Substitutional zirconium on the titanium site in Al16Ir7Ti6 (Fm-3m) (site fraction 1/6) was studied in PET-OMAD-S (machine-learned potential), where its substitutional energy equals -0.4 eV.